crystal, symmetry, system, method, result, experiment
La2O3, Ia-3, constrained to the Y2O3 lattice, HSE06@PBE, computed minimum direct band gap 5.089 eV, "La2O3 (C-form, Ia-3): optical gap = 5.6 eV (film, onset of strong absorption, UV absorption edge)"
ZnMgF4, Cmmm, +0.8% uniaxial strain parallel to [010], PET-MAD-S 1.6 (machine-learned potential), strain-induced change in total energy 0.392 meV/atom; uniaxial stress (tension positive) 1.403 GPa, -